{"compound": "BeMgS₂", "space_group": "I-42d, #122", "system": "Tm atom occupying a Mg lattice site (Tm_Mg)", "method": "r2SCAN with HSE06 band edges", "remark": "further charges may be stable; 4f levels left out", "(+/0) charge transition level above the VBM [eV]": 3.63, "(+/0) charge transition level below the CBM [eV]": 0.55}
{"compound": "CaB4S7", "space_group": "Pmn21", "system": "Be on B's site, site 4b at 0.25 0.17 0.39", "method": "r2SCAN with HSE06 band edges", "remark": "further charges may be stable", "zero-phonon line for electron capture in charge state 0 [eV]": 3.14, "reorganization energy for electron capture by the q = 0 defect [eV]": 0.58, "average vibrational quantum for electron capture by a centre of charge 0 [meV]": 46, "lower bound to the Huang-Rhys S factor for electron capture at a centre in charge state 0": 12.6, "classical electron capture barrier ΔE_b (initial charge 0) [eV]": 2.80, "emission peak energy for radiative electron capture in charge state 0 [eV]": 2.56}
{"compound": "monoclinic ZrO2", "space_group": "P21/c", "system": "Sc on Zr's site next to Sc on Zr's site", "method": "HSE06", "total spin moment for q = 0 [μB]": 0, "total spin moment for q = -2 [μB]": 0}
{"compound": "WZnO₄", "space_group": "C2/c, #15", "method": "HSE06", "calculated monolayer band gap [eV]": 5.22}
{"compound": "ullmannite-type IrSbSe", "space_group": "P2₁3, #198", "system": "(100) surface plane, terminated by SbSe over 2 Ir, from the bulk band edges", "method": "HSE06", "VBM depth below vacuum [eV]": 5.77}
{"compound": "half-Heusler BiPdY", "system": "(110) surface plane, terminated by BiPdY over BiPdY", "method": "r²SCAN", "azimuthally averaged tensile surface stress [N/m]": 1.1}
{"compound": "Zr₀.₆₂₅Mn₀.₃₇₅O₂", "space_group": "P2₁/c, #14", "system": "disordered solid solution", "method": "r²SCAN", "atomic volume [Å3/atom]": 10.9}
{"compound": "ordered Mg₀.₂Hg₀.₈S", "space_group": "I-4m2, #119", "system": "Hg-site vacancy (V_Hg), at (0, 0, 0.2) on a 4e lattice site", "method": "r2SCAN+rVV10 with HSE06 band edges", "remark": "further charges may be stable", "(4+/2+) charge transition level above the VBM [eV]": 0.28, "(4+/2+) charge transition level below the CBM [eV]": 0.68, "(2+/2-) charge transition level above the VBM [eV]": 0.58, "(2+/2-) charge transition level below the CBM [eV]": 0.38}
{"compound": "ZrSr₂O₄", "space_group": "Pbam, #55", "system": "N atom occupying an O lattice site (N_O), 4g site at (0.21, 0.05, 0), under growth conditions most favorable to the defect", "method": "r2SCAN with HSE06 band edges", "remark": "further charges may be stable", "defect formation energy at mid-gap [eV]": 1.18}
{"compound": "Bi₂Se₂S", "space_group": "R3m, #160", "system": "interstitial H atom (Hᵢ)", "method": "HSE06", "(+/0) charge transition level above the VBM [eV]": 1.11, "(+/0) charge transition level below the CBM [eV]": 0.00}
{"compound": "Cr₃In₂O₈", "space_group": "C2/m, #12", "system": "(001) surface plane, terminated by a half-occupied layer of O over a half-occupied layer of Cr, a half-occupied layer of O and In", "method": "r²SCAN", "site-projected magnetic moment of the outermost Cr atoms [μB]": 1.96}
{"compound": "TcPbO₄Br", "space_group": "C2/m, #12", "method": "r2SCAN+rVV10", "closest Tc–O contact distance [Å]": 1.70, "closest Pb–O contact distance [Å]": 2.52, "closest Pb–Br contact distance [Å]": 2.87}
{"compound": "epsilon1-Cu₃Ge", "system": "(010) surface plane, terminated by a half-occupied layer of CuGe over 2 Cu", "method": "r²SCAN", "azimuthally averaged tensile surface stress [N/m]": 1.1}
{"compound": "Cd₂HgTe₃", "space_group": "Cmc2₁, #36", "system": "Te-site vacancy (V_Te), on the 4a site, fractional coordinates 0, 0.17, 0.37", "method": "r2SCAN+rVV10 with HSE06 band edges", "(2+/0) charge transition level above the VBM [eV]": 0.33, "(2+/0) charge transition level below the CBM [eV]": 0.73, "(0/2-) charge transition level above the VBM [eV]": 0.97, "(0/2-) charge transition level below the CBM [eV]": 0.10}
{"compound": "TiZrPb₂O₆", "space_group": "I4mm, #107", "system": "Pb diffusion via vacancies, ion charge: 2, path: the easiest", "method": "r2SCAN on a learned potential's paths", "migration barrier E_m [eV]": 2.62}
{"compound": "Nb₂Se", "space_group": "C2/m, #12", "system": "neutral Nb-site vacancy (V_Nb), Wyckoff position 4i (0.22, 0, 0.12), Nb-rich limit", "method": "r²SCAN", "unrelaxed defect formation energy [eV]": 1.13, "ΔM_net [μB]": 0.0}
{"compound": "Ga₂Ag₂TeS₃", "space_group": "C2, #5", "system": "Te-site vacancy (V_Te)", "method": "HSE06", "(2+/0) charge transition level above the VBM [eV]": 0.99, "(2+/0) charge transition level below the CBM [eV]": 0.92, "(0/-) charge transition level above the VBM [eV]": 1.25, "(0/-) charge transition level below the CBM [eV]": 0.67, "(-/2-) charge transition level above the VBM [eV]": 1.67, "(-/2-) charge transition level below the CBM [eV]": 0.25}
{"compound": "SrCa3Te4", "space_group": "Cmmm", "system": "N on Te's site, site 4i at 0 0.25 0", "method": "r2SCAN+rVV10 with HSE06 band edges", "N_unpaired (q = +1)": 0.00, "N_unpaired (q = 0)": 1, "N_unpaired (q = -1)": 0.00}
{"compound": "CuSrF₆", "space_group": "R-3m, #166", "system": "(10-10) surface plane, terminated by F over 2 F and SrCu", "method": "r²SCAN", "site-projected magnetic moment of the outermost Cu atoms [μB]": 0.38}
{"compound": "Y₄GaCBi", "space_group": "Cmcm, #63", "system": "(110) surface plane, terminated by Ga over Y", "method": "r²SCAN", "work function φ [eV]": 3.72}
{"compound": "Ti₄SiN₃", "space_group": "P6₃/mmc, #194", "system": "(10-10) surface plane, terminated by Si (out of Ti₂SiN₂) over 2 Ti (out of Ti₄N₂), 2 N (out of Ti₂SiN₂), Ti₂Si (out of Ti₂SiN₂), Ti₂N₂ (out of Ti₄N₂), Ti₂N₂ (out of Ti₂SiN₂) and Ti₂SiN₂", "method": "r²SCAN", "work function φ [eV]": 3.22}
{"compound": "Ni(IO₃)₂·2H₂O", "space_group": "Pbca, #61", "method": "r2SCAN+rVV10", "monolayer E_vac − E_VBM [eV]": 6.19, "depth of the monolayer conduction band minimum below the vacuum level [eV]": 3.18, "layer thickness d (between outermost atomic centres) [Å]": 4.89, "centre-to-centre layer separation in the crystal [Å]": 5.99, "shortest interlayer contact [Å]": 1.73}
{"compound": "CuNiC₄N₄", "space_group": "Cmcm, #63", "method": "r2SCAN+rVV10", "E_exf per unit area [meV/Å²]": 14.5, "E_exf per atom [meV per atom]": 70, "monolayer E_vac − E_VBM [eV]": 6.52, "depth of the monolayer conduction band minimum below the vacuum level [eV]": 4.88}
{"compound": "Sn₂Ni₂Sr", "space_group": "P4/nmm, #129", "system": "(101) surface plane, terminated by a half-occupied layer of Sr over NiSn", "method": "r²SCAN", "specific surface energy [J/m²]": 1.04}